Simulation summary

| formula | space group | system | experimental value | functional | remark | result |
|---|---|---|---|---|---|---|
| orthorhombic Sc₂ZrO | Cmmm | neutral interstitial Xe atom, 36-site supercell | - | HISS | - | density of states within about 0.4 eV of the Fermi level 0.479 states/eV per atom |
| monoclinic Ca₂HfBiO₆ | C2/m | - | - | r2SCAN | doubtful: the average over energy may be far from the value at the Fermi level itself, and can even change the other way | density of states within about 0.4 eV of the Fermi level 0.213 states/eV per atom |
| rhombohedral Ir₂CoAl₄ | R-3m | neutral vacancy on the Al sublattice (11-fold site), 28-site supercell | - | PBEsol | - | density of states within about 0.4 eV of the Fermi level 0.592 states/eV per atom |
| MnAg2Au6Cu2 | C2/m | - | - | vdW-DF2 | - | density of states within about 0.4 eV of the Fermi level 0.319 states/eV per atom; spin polarisation near the Fermi level -13.91 %; largest spin moment on one atom 3.778 μB |
| rhombohedral BaCa₂Mg₂In₂ | R-3m | Pb at the In position, 1 in every 8 substituted | - | vdW-DF-C09 | - | density of states within about 0.4 eV of the Fermi level 0.533 states/eV per atom |
| cubic MgYScAl | F-43m | neutral vacancy on the Mg sublattice, 32-site supercell | - | HSE06 | - | density of states within about 0.4 eV of the Fermi level 0.522 states/eV per atom |
| cubic Sr₂HfAlO₆ | Fm-3m | - | - | BLYP | - | density of states within about 0.4 eV of the Fermi level 0.505 states/eV per atom |
| tetragonal Zr₄PdPt₃In₈ | I4/mmm | - | - | r²SCAN+SOC | - | density of states within about 0.4 eV of the Fermi level 0.424 states/eV per atom |
| MgZn4 | C2/m | neutral Mg vacancy, 30-atom cell | - | r²SCAN+D3(BJ)-ATM | - | density of states within about 0.4 eV of the Fermi level 0.302 states/eV per atom |
| α-MoB₂ | P6/mmm | Li at the Mo position, 1 in every 18 substituted | - | r2SCAN | - | density of states within about 0.4 eV of the Fermi level 0.445 states/eV per atom |
| triclinic Ti₄FeCoIn₂ | P-1 | - | - | PBEsol | - | density of states within about 0.4 eV of the Fermi level 0.880 states/eV per atom; energy of mixing from Ti2CoIn and Ti2FeIn in the C2/m structure 2.322 meV/atom |
| triclinic ordered La₃GeTe₁.₅S₀.₅ | P-1 | neutral La self-interstitial, 36-site supercell | - | mBEEF | - | density of states within about 0.4 eV of the Fermi level 0.460 states/eV per atom |
| NbTi5Si6 | Immm | neutral Ti vacancy (site 2 of 3), 24-atom cell | - | HSE06 | - | density of states within about 0.4 eV of the Fermi level 0.436 states/eV per atom |
| cubic Nb₃Co | Pm-3n | Ir at the Co position, 1 in every 8 substituted | - | r²SCAN+rVV10 | - | density of states within about 0.4 eV of the Fermi level 0.907 states/eV per atom |
| Ni4Cu3In3 | P-3m1 | Au substituting for Cu (6-fold site), 1 in 9 | - | r²SCAN-L | - | density of states within about 0.4 eV of the Fermi level 0.580 states/eV per atom |
| LaPd6Te2 | Cm | neutral Pd vacancy (next to 4 La and 8 Pd), 36-atom cell | - | HISS | - | density of states within about 0.4 eV of the Fermi level 0.377 states/eV per atom |
| Zr5Ti2N7 | I4/mmm | - | - | HSE06 | - | density of states within about 0.4 eV of the Fermi level 0.318 states/eV per atom; shear modulus (Hill average) 171.4 GPa; Young's modulus (Hill average) 425.2 GPa; elastic constant C11 497.5 GPa; elastic constant C12 209.5 GPa; elastic constant C13 122.6 GPa |
| tetragonal Co₂HfSi₂ | I4/mmm | Ti at the Hf position, 1 in every 5 substituted | - | r²SCAN+rVV10+SOC | - | density of states within about 0.4 eV of the Fermi level 0.487 states/eV per atom |
| CePdSb | P63/mmc | - | CePdSb (phase not stated): ordered moment 0.9 μB (for Ce, low temperature) | PBEsol | - | density of states within about 0.4 eV of the Fermi level 2.803 states/eV per atom; largest spin moment on one atom 0.867 μB |
| hexagonal NbAu₂ | P6/mmm | Re at the Au position, Re doping level: 5.56% | - | r²SCAN+D3(BJ)-ATM | - | density of states within about 0.4 eV of the Fermi level 0.430 states/eV per atom |
| tetragonal Sc₂NbPt₉ | P4/mmm | Ir at the Pt position (site 2 of 4), 1 in every 18 substituted | - | rev-vdW-DF2 | - | density of states within about 0.4 eV of the Fermi level 0.452 states/eV per atom |
| tetragonal Mg₄IrZn | I4/m | Au at the Ir position, 1 in every 10 substituted | - | rev-vdW-DF2 | - | density of states within about 0.4 eV of the Fermi level 0.420 states/eV per atom |
| tetragonal La₂Pt₄Al₃Si | P-4m2 | neutral La-on-Al antisite defect (5-fold site), 30-site supercell | - | PBEsol | - | density of states within about 0.4 eV of the Fermi level 0.547 states/eV per atom |
| orthorhombic Ba₂Cu₃O₅ | Cmmm | neutral vacancy on the O sublattice (site 3 of 3), 50-site supercell | - | rMS-RPBEl | - | density of states within about 0.4 eV of the Fermi level 0.250 states/eV per atom |
| tetragonal CsCu₄S₃ | P4/mmm | - | - | HSE06 | - | density of states within about 0.4 eV of the Fermi level 0.354 states/eV per atom |
| Fe3RhCo2 | P4/mmm | neutral Rh vacancy, 24-atom cell | - | PBEsol | - | density of states within about 0.4 eV of the Fermi level 0.883 states/eV per atom; spin polarisation near the Fermi level -58.63 %; net spin moment of the cell 50.84 μB; largest spin moment on one atom 2.939 μB |
| tetragonal AuNi₅Te₈ | I-4m2 | neutral vacancy on the Te sublattice (next to 1 Au and 3 Ni), 28-site supercell | - | r2SCAN | - | density of states within about 0.4 eV of the Fermi level 0.578 states/eV per atom |
| Nb6WCN6 | P3m1 | Ta substituting for Nb (site 2 of 6), 16.7% Ta | - | HSE06 | - | density of states within about 0.4 eV of the Fermi level 0.079 states/eV per atom |
| monoclinic Ti₅PtZn₂ | C2/m | Ga at the Zn position, 1 in every 8 substituted | - | PBEsol | - | density of states within about 0.4 eV of the Fermi level 1.171 states/eV per atom |
| PuP | Fm-3m | - | ordered moment 0.77 μB (NaCl type, for Pu, neutron diffraction) | HSE06 | - | density of states within about 0.4 eV of the Fermi level 1.069 states/eV per atom; spin polarisation near the Fermi level 96.94 %; largest spin moment on one atom 4.660 μB |
| In6GaSb7 | C2/m | Zn substituting for In (site 1 of 3), 1 in 18 | - | LDA | - | density of states within about 0.4 eV of the Fermi level 0.579 states/eV per atom |
| tetragonal Zr₄WZn₃ | P4/mmm | - | - | HISS | - | density of states within about 0.4 eV of the Fermi level 0.536 states/eV per atom |